{"formula": "[MoOF3(OH)(H2O)]- (solvent: water)", "case": "octahedral structure, 2S + 1 = 2", "xc": "B3LYP-D4/C-PCM with 12 explicit outer waters", "average molybdenum–fluorine bond length [Å]": 1.977, "average Mo–O(oxo) bond length [Å]": 1.678, "Mo–O(H) bond length (avg.) [Å]": 1.953, "average Mo–OH₂ bond length [Å]": 2.388, "total number of HBs donated to the outer solvating waters": 2, "total number of HBs accepted from the outer solvating waters": 5}
{"formula": "diamond cubic elemental silicon", "sg": "Fd-3m", "case": "H hopping between interstitial positions, path: the lowest for long-range travel, charge +1", "xc": "PBEsol", "remark": "the same calculation in r2SCAN missed its lab check", "migration volume ΔVm = ∂Em/∂P [Å^3]": -5.6, "strain derivative of the migration barrier for biaxial strain in the (001) plane (tensile positive), minimum over orientations [meV/%]": 30, "biaxial strain sensitivity of the activation energy for migration, (001) plane, tension positive, signed maximum over orientations [meV/%]": 44, "(∂Em/∂ε)_min over orientations, uniaxial stress along [110], tension positive [meV/%]": 3, "largest (most positive) strain coefficient of the migration energy among orientations, under uniaxial tension along [110] [meV/%]": 25}
{"formula": "methylated amorphous SiO2 (a model of SiOCH), with 2.8 Si-CH3 and 1.4 OH per nm²", "case": "reaction Hthd → thd* + H* (by O-H scission, opening one of the surface's Si-O bonds; Hthd = 2,2,6,6-tetramethyl-3,5-heptanedione (enol)), 1.45 nm² cell, gas at 10 Pa", "xc": "transition-state theory on optB88-vdW//r2SCAN+rVV10", "remark": "r2SCAN+rVV10 missed its lab check on sticking probabilities; one patch of a glass that a learned potential made; the slab may have a lower form; with estimated vibrations", "log10(k/s⁻¹) from the adsorbed state at 250 °C": -5.4}
{"formula": "Zn-site Ti with added H close to the a-Al2O3/a-InGaZn4O7 interface", "case": "at a depth of 2.3 Å in amorphous InGaZn4O7 from interface 1", "xc": "r2SCAN", "remark": "one site in one model; includes a wider rearrangement of the stack; not checked against measurements", "detachment energy of hydrogen as a free atom when the Fermi level lies at the valence band edge of amorphous InGaZn4O7 [eV]": 3.90, "binding energy of H relative to a free H atom (positive if bound), Fermi level at midgap of amorphous InGaZn4O7 [eV]": 3.24, "energy required to remove the H atom to a free atom, with the Fermi level at the CBM of amorphous InGaZn4O7 [eV]": 2.58}
{"formula": "MoH(cyclo[CCHCHCHCH])(CO)3 adsorbed on Mo(110)", "xc": "rev-vdW-DF2", "remark": "some starts fell apart, so it may be short-lived", "shortest bond from adsorbate Mo to surface Mo [Å]": 2.55, "nearest surface Mo distance from adsorbate C [Å]": 2.17, "nearest surface Mo distance from adsorbate O [Å]": 2.08, "nearest surface Mo distance from adsorbate H [Å]": 1.91, "longest Mo–C bond in the adsorbed species [Å]": 2.24, "maximum C-C bond length within the adsorbate [Å]": 1.48}
{"formula": "InGaZnO4 (space group R3m) with 4% Ti substitution on the Ga sublattice (4.9×10²⁰ cm⁻³)", "case": "periodically doped crystal, Ga and Zn segregated by layer, neutral dopants, cell held at the pristine r2SCAN size and shape, no spin-orbit interaction", "xc": "TASK on r2SCAN geometries", "remark": "not checked against measurements", "free electrons per dopant": 1}
{"formula": "aqueous-phase deprotonation reaction C10H9N2⁺ → C10H8N2 + H⁺", "case": "ligand, in any protonation state: 2,2′-bipyridine", "xc": "ωB97M-V/SMD//B3LYP-D4 with no outer waters and a literature proton hydration energy", "remark": "this method missed its lab check; the method's mean absolute error on like measurements is 3.0 log units", "negative base-10 logarithm of the acid dissociation constant at 25 °C": 4.5, "standard Gibbs free energy of reaction at 25 °C [kJ/mol]": 25.5}
{"formula": "bare TiN(100)", "case": "surface Ti atom (bonded to 5 N, and to Si of the adsorbate; 0.1 Å below the adsorbate-free surface's top heavy atom) beside reacted SiCl4 (split into Cl3Si (on Ti) and Cl (on Ti)), coverage 0.86 per nm²", "xc": "RPBE ΔSCF on r2SCAN+rVV10 geometries", "remark": "its lab check passed, but had no case like this; its calibration, in a metal, may not carry over; other products may be lower", "Ti 2p3/2 core-level binding energy (CLBE, Fermi-level reference, aligned to one measured peak) [eV]": 454.75}